With HSE06 ΔSCF on r2SCAN+rVV10 geometries, we obtain for a surface Al atom (bonded to 4 O, and to O of the adsorbate; 1.7 Å below the adsorbate-free surface's top heavy atom) beside intact adsorbed AlMe2(OiPr) on amorphous Al$_{2}$O$_{3}$ surface with OH at an areal density of 7.2 nm⁻² (adsorbed at a surface density of 0.90 × 10¹⁴ per cm²) (remark: its lab check passed, but had no case like this; one small patch, and a learned potential made the glass; the surface is metastable, as it has a lower form; a bond of the surface opens) a XPS chemical shift of Al 2p3/2 from the substrate component of 0.61 eV.